Simulation summary

Hf3Pd2NiGaAl2, (010)-cut slab, about 12 Å thick ({10-10} on the underlying hexagonal axes), with Cu for the outermost Pd by HSE06 -> DOS within ~0.2 eV of E_F 0.424 states/eV per atom
tetragonal Sc5Ru4In(110) surface (No. 123), 9.1 Å film by LDA -> DOS within ~0.2 eV of E_F 0.799 states/eV per atom
Co3Ga (I4/mmm), (100) surface, 3.6 Å film by r²SCAN+rVV10 -> DOS within ~0.2 eV of E_F 0.895 states/eV per atom, electron spin polarization in an energy window around E_F -54.62 %, largest on-site spin moment 1.917 μ_B
tetragonal YMnFeSi2(100) surface (No. 119), 5.8 Å film by r²SCAN -> DOS within ~0.2 eV of E_F 0.576 states/eV per atom, electron spin polarization in an energy window around E_F 8.36 %, largest on-site spin moment 3.380 μ_B
Mg4ScZn5 (P4/mmm), (110) surface, 9.2 Å film by LDA (remark: doubtful: the cells may differ in a second way, such as a distortion that only some of them made, so their differences needn't come from the stated change) -> DOS within ~0.2 eV of E_F 0.490 states/eV per atom
hexagonal RhAl3(0001) surface (No. 194), 11.6 Å film by r²SCAN+rVV10 -> DOS within ~0.2 eV of E_F 0.509 states/eV per atom
tetragonal La5CS4 (No. 87) by r²SCAN+SOC -> DOS within ~0.2 eV of E_F 0.426 states/eV per atom
rhombohedral MgSc2Se(11-20) surface (No. 166), 9.0 Å film by PBEsol -> DOS within ~0.2 eV of E_F 0.922 states/eV per atom
tetragonal TaCu(101) surface (No. 129), 10.4 Å film by AM05 -> DOS within ~0.2 eV of E_F 0.795 states/eV per atom
rhombohedral Ni6Ga8Al(10-11) surface (No. 148), 11.1 Å film by PBEsol -> DOS within ~0.2 eV of E_F 0.432 states/eV per atom
tetragonal Fe5CoNi4(110) surface (No. 123), 5.2 Å film by HSE12s -> DOS within ~0.2 eV of E_F 0.185 states/eV per atom, largest on-site spin moment 3.488 μ_B
tetragonal CoPdNi2 (No. 123) by LDA -> DOS within ~0.2 eV of E_F 1.136 states/eV per atom, mean Fermi velocity ⟨v_F⟩ 3.007 10⁵ m/s, electron spin polarization in an energy window around E_F -63.10 %, largest on-site spin moment 1.749 μ_B